DFT results

NbSi2Zr2 (P4/mbm, tetragonal), neutral zirconium vacancy defect (Vac_Zr), 30-atom supercell, elemental reference states by MACE-MPA-0 (machine-learned potential) => energy of formation 4.03 eV
IrTa8 (I4/mmm, tetragonal), neutral iridium-on-tantalum antisite defect (Ir_Ta) (14-fold site), 27-atom simulation cell, Ta-rich chemical potentials by r2SCAN => energy of formation 1.07 eV